Computed values

At the PBE0-D3(BJ) on r2SCAN+rVV10 geometries level, the reaction Si-CH3 + HBr → Si-Br + CH4 of one molecule with one Si-CH3 bond in OSG (SiCOH) with one methyl group per Si atom (modeled as Si22C22O33H66) (for one representative 1.84 Å Si–C bond, attacked Si coordinated by 3 O and 1 C, leaving C by 3 H and 1 Si, at 109°, 112° and 112° to the breaking bond) (remark: not checked against measurements; the glass is a bond-switching model) shows an energy of the molecule beside the bond before it reacts (relative to the free gas and the empty glass) of -0.51 eV.

According to r2SCAN+rVV10, the reaction Si-O + HBr → Si-Br + H-O of one molecule with one Si-O bond in amorphous SiO2 with one OH group to six Si (modelled as Si36O75H6) (at one 1.61 Å bond picked as typical, with the attacked Si bonded to 4 O, and the leaving O to 2 Si at an angle of 156° to the bond, in the product) (remark: the glass is a bond-switching model) has a Bader charge of the attacked Si of 3.14 e, a Bader charge of the leaving O of -1.45 e, a Bader charge of the molecule's Br of -0.66 e and a Bader charge of the transferred H of 0.65 e.

At the LAK on r2SCAN geometries level, a Zn atom (bonded to 4 O; 3.21 Å from the defect) at an O vacancy holding one H (charge -1; as H on metal; the missing O was bonded to 1 Ga and 3 Zn; nearest metals Zn at 1.8 Å, Zn at 1.9 Å, Zn at 1.9 Å, Ga at 2.3 Å and Zn at 3.2 Å) in amorphous Ga-Zn oxide (Ga:Zn = 1:2) (remark: such values missed their lab check; a learned potential made the glass; metals trap two of the electrons, and in HSE06 such forms are almost never as stable as charge +1) shows a quadrupole coupling C_Q of ⁶⁷Zn of -30.7 MHz.

At the r2SCAN+rVV10 with HSE06 band edges level, a carbon interstitial defect (C_i) in aluminum antimonide AlSb (remark: a lower state may be missing; a charge may not be stable; unreliable, as a larger cell changes the relaxation energy greatly) shows a relaxation energy (hole capture at charge -1) of 0.35 eV.

According to LAK on r2SCAN geometries, an O atom (bonded to 3 In and 1 Ga; 3.40 Å from the defect) at an O vacancy with one H 3.5 Å away (charge -1; as H on metal; the missing O was bonded to 3 In and 1 Ga; the metals nearest to the vacant site are In at 1.6 Å, In at 1.8 Å, In at 2.2 Å, Zn at 3.5 Å and Ga at 3.6 Å) in amorphous InGaZnO4 (remark: such values missed their lab check; a learned potential made the glass; metals trap two of the electrons, and in HSE06 such forms are almost never as stable as charge +1) has a quadrupole coupling C_Q of ¹⁷O of 1.56 MHz.

At the DD-PBE0 on HSE06 geometries level, the oxygen-selenium pair (O_As–Se_As) in gallium arsenide GaAs (charge +1, spin 1/2, about Cs symmetry, nucleus: As with 4 Ga at 2.44 to 2.46 Å, 2.46 Å from the atom with the most spin, mean of 2 alike) (remark: this charge is never the stable one; the isotropic part lacks core polarization) shows an isotropic ⁷⁵As hyperfine coupling a of 98.0 MHz and an axial ⁷⁵As hyperfine coupling b (A∥ = a + 2b) of 26.6 MHz.

According to optB88-vdW//rev-vdW-DF2, the dissociation step Rh(CH2CHCH2)(CO)2(ad) → Rh(CH2CHCH2)(CO)(ad) + CO(ad) on Rh(111) precovered with 7.9 × 10¹⁴ CO/cm² (supercell area of 1.01 nm²) (remark: the same calculation in rev-vdW-DF2 missed its lab check on clean surfaces' barriers) has an activation barrier from the adsorbed reactant of 0.36 eV, an energy of the transition state relative to the gas-phase reactant of -1.85 eV and an energy of the transition state less that on the clean surface, both relative to the gas of 1.14 eV.

At the r²SCAN level, Ga on P's site at the In core of the 30° Shockley partial in InP (F-43m) (Burgers vector 1/6⟨112⟩, line along ⟨110⟩, glide plane (111), core structure: glide set, with its core atoms paired along the line, one defect per 16.7 Å of line) shows a distance from Ga to its nearest atom (at the core, charge 0) of 2.53 Å, a Löwdin charge of Ga (at the core, charge 0) of -0.47 e, a distance of its best site from the core's centre (charge 0) of 2.2 Å and an excess Voronoi volume of its best site in the clean core (charge 0) of 0.0 %.

According to GGA-PBEsol, the band of the C-C stretch of CH3 bonded to C (mixed with the N-C stretch of CH2 bonded to C and N; the 3rd highest in wavenumber of 3 such; one mode per cell) at the reacting site after the step Hf(NEtMe)4 → Hf(NEtMe)3* + NEtMe* on bare Ge(100), with buckled dimers (p(2×2)) (1.3 nm² cell) (remark: not checked against measurements; another conformer than in r2SCAN+rVV10; the product may have lower forms; rough, from few k-points) has an infrared intensity (per cell, summed over both in-plane directions) of 24 km/mol.

At the LAK with a full core hole on r2SCAN geometries level, an O atom (neighbours In at 2.16 Å (which has 6 O), In at 2.17 Å (6 O), In at 2.29 Å (6 O), In at 2.32 Å (6 O), In at 2.53 Å (6 O)) in In2O3 in the amorphous state (quenched structure 5, no defects, broadening of 1 eV, energy axis shifted so the ZnO peak matches experiment) (remark: not checked against measurements; a learned potential made the glass) shows a peak cross-section of the O K-edge absorption (1st of 2 peaks) of 1.10 Mb and a peak cross-section of the O K-edge absorption (2nd of 2 peaks) of 0.88 Mb.

According to transition-state theory on RPBE//r2SCAN+rVV10, the reaction N2H4(g) + C2H5* → N2H3* + C2H6(g) (exchange with a surface group; the molecule's H atom bonds to the surface group's C atom, and the rest of the molecule stays on the surface) at a surface Al atom on AlN(0001) that is otherwise H-covered (H on three top atoms in four, a neighbouring Al bears H, 1.00 nm² cell) (remark: not checked against measurements; the surface rearranged as it relaxed) has a log10 of the rate of crossing the barrier in s⁻¹ (from the gas at 1 Torr, per free site, 1100 °C) of 1.4, a log10 of the rate of crossing the barrier in s⁻¹ (from the gas at 1 Torr, per free site, 1350 °C) of 1.5, a log10 of the rate of crossing the barrier in s⁻¹ (from the gas at 1 Torr, per free site, 1600 °C) of 1.5, a log10 of the rate constant of crossing the barrier in s⁻¹ (from the adsorbed state, 1100 °C) of 7.2, a log10 of the rate constant of crossing the barrier in s⁻¹ (from the adsorbed state, 1350 °C) of 8.0 and a log10 of the rate constant of crossing the barrier in s⁻¹ (from the adsorbed state, 1600 °C) of 8.7.

At the HSE level, the scandium-vacancy pair (Sc_Hf–v_O) in m-HfO2 (charge +2, spin 1/2, on the O site with 3 Hf at a mean 2.08 Å, about C1 symmetry, nucleus: Hf with 7 O at 2.04 to 2.31 Å, 2.31 Å from the atom with the most spin) (remark: the isotropic part lacks core polarization) shows a principal ¹⁷⁷Hf hyperfine value (smallest in size) of -14.5 MHz, a principal ¹⁷⁷Hf hyperfine value (middle in size) of -15.4 MHz and a principal ¹⁷⁷Hf hyperfine value (largest in size) of -16.3 MHz.